DFT results

compound & space group & system & theory & remark & result & observed \\
\hline
TiMoS4 & P-6m2 & neutral S interstitial, 24-atom cell & r²SCAN+D3(BJ) & - & maximum change in position of a host atom 1.032 angstrom & - \\
B1 cadmium(II) sulfide & - & (110) slab, 17.2-Å-thick slab & DFT-PBEsol & - & work function φ 5.11 eV & CdS (P63mc): work function = 4.7 eV \\
H2NiO2 & P-3m1 & Cu substituting for Ni, 1 in 9 & LDA+U & doubtful & total spin moment per cell 15 Bohr magnetons; maximum spin magnetic moment on a single atom 1.708 Bohr magnetons & - \\
SrAlSi & P-6m2 & (11-20) surface, 4.2 Å film & DFT-PBEsol & doubtful & mean density of states in a window of roughly ±0.2 eV centred on EF 1.145 states/eV per atom & - \\
PdNiSi2 & P4mm & - & PET-OMat-S (machine-learned potential) & - & stiffness matrix element C44 85.95 GPa & - \\
WSiC2 & P3m1 & neutral Si_W defect (site 1 of 2), 32 atoms/cell & vdW-DF-C09 & - & mean density of states in a window of roughly ±0.4 eV centred on EF 0.312 states/eV per atom & - \\
W2Mo3 & Fmmm & (010) surface, 8.9 Å film & DFT-PBEsol & - & γ_surf 3.30 J/m² & - \\
Sc3In2GaN6 & R3 & - & r²SCAN+D3(BJ) & - & volume per atom 14.0 Å³/atom & - \\
InBNSb & R3m & O_N defect, 1 of 7 replaced & DFT-PBEsol & - & mean density of states in a window of roughly ±0.4 eV centred on EF 0.161 states/eV per atom & - \\
ZnCd2Ga2GeO8 & Cm & - & DFT-PBE & doubtful: the cell and its end members may not have kept one structure & formation energy referenced to the Cm phases of Cd3Ga2GeO8 and Zn3Ga2GeO8 -12.32 meV/atom & - \\
CuInAl & F-43m & (110) surface, 4.3 Å film & DFT-PBE & - & work function φ 4.22 eV & - \\
Co6Pd & C2/m & (100) slab, 8.4-Å-thick slab & DFT-PBE & - & γ_surf 2.11 J/m² & - \\
corundum-type In2O3 & R-3c & Sn substituting for In, 12.5% Sn & DFT-PBEsol & - & calculated widest DOS gap near the Fermi level EF 0.816 eV; calculated energy gap between occupied and unoccupied states 0.000 eV & undoped In2O3 (corundum (α), R-3c): optical gap = 3.7 eV \\
ordered CdSe0.8S0.2 & F222 & - & Stillinger-Weber (force field) & - & volume per atom 27.1 Å³/atom & - \\
Sn2Si3C4Ge & P3m1 & N_C defect (next to 3 Si and 1 Sn), 1 of 16 replaced & DFT-r2SCAN & - & mean density of states in a window of roughly ±0.4 eV centred on EF 0.106 states/eV per atom & - \\
Li4SrN2 & I41/amd & - & SCAN & - & calculated VBM–CBM gap 1.35 eV & - \\
aluminum arsenide (AlAs) & - & (110) slab, 10.1-Å-thick slab & DFT (LDA) & - & CBM depth below vacuum 4.75 eV & AlAs (zincblende, F-43m): electron affinity = 3.51 eV (298 K) \\
TaNb2C3 & Immm & (001) surface, 9.5 Å film & DFT-PBE & - & mean density of states in a window of roughly ±0.2 eV centred on EF 0.385 states/eV per atom & - \\
Cs2TiCl3Br3 & R3m & (11-20) slab, 14.8-Å-thick slab & DFT-PBE & doubtful: it includes the strain energy of another functional's geometry & γ_surf 0.07 J/m² & - \\
HfTiB4 & Immm & - & RPBE & doubtful: it includes the strain energy of another functional's geometry & formation energy referenced to the P6/mmm phases of TiB2 and HfB2 26.60 meV/atom & - \\
NiO8ICl & R3 & - & DFT-r2SCAN & - & maximum spin magnetic moment on a single atom 1.658 Bohr magnetons & - \\
OsAl2 & I4/mmm & under -1.6% of biaxial strain in the (001) plane & DFT-PBE & - & unit cell dimension a 3.133 angstrom; length of lattice vector c 8.441 angstrom & unstrained OsAl2 (MoSi2 type, I4/mmm): a = 3.162, c = 8.302 Å \\
rock-salt YN & Fm-3m & (110) surface, 5.1 Å film & DFT-PBEsol & - & γ_surf 2.69 J/m² & - \\
In2GaAlN4 & P3m1 & (11-20) slab, 6.7-Å-thick slab & PET-OMat-S (machine-learned potential) & - & γ_surf 1.27 J/m² & - \\
Pb3S2Se & Immm & (001) slab, 19.0-Å-thick slab & DFT-PBEsol & - & average nearest-neighbour interatomic distance 2.861 angstrom; extent of the slab's atomic coordinates along the surface normal 16.81 angstrom; minimum interatomic distance 2.781 angstrom & - \\
zinc germanate (Zn2GeO4) & I-42d & (110) slab, 5.0-Å-thick slab & DFT-PBE & - & CBM depth below vacuum 5.40 eV & - \\
NaYF4 & R-3m & (11-20) surface, 7.7 Å film & DFT (LDA) & - & CBM depth below vacuum 1.58 eV & - \\
ordered Sr0.25Ca0.75 & Pm-3m & - & DFT-PBE & doubtful: differences from other cells or methods may come from unequal k-meshes, smearings or other settings & incompressibility 16 GPa & - \\
cementite-type Pd3P & - & (010) slab, 11.1-Å-thick slab & DFT-PBEsol & - & average nearest-neighbour interatomic distance 2.306 angstrom; extent of the slab's atomic coordinates along the surface normal 9.885 angstrom; minimum interatomic distance 2.280 angstrom & - \\
lead(II) selenide (PbSe) & I4/mmm & biaxially strained by +1% in the (001) plane & DFT-PBEsol & - & unit cell dimension a 4.407 angstrom; length of lattice vector c 6.071 angstrom & - \\
4H-SnS2 & P63mc & sheet, 3 layers & PBE+D3(BJ) & - & CBM effective mass 0.36 m0 & - \\
B33 ZrNi & - & (110) slab, 12.5-Å-thick slab & DFT-PBE & - & mean density of states in a window of roughly ±0.2 eV centred on EF 0.859 states/eV per atom & - \\